At the BEEF-vdW level, substitutional germanium on the gallium site (site 1 of 6) in As4Ga6InP3 (R3m, rhombohedral) (1 in every 18 substituted) (remark: doubtful) shows a net spin magnetic moment per cell of 0.375 Bohr magnetons and a largest local magnetic moment (spin contribution) of 0.056 Bohr magnetons.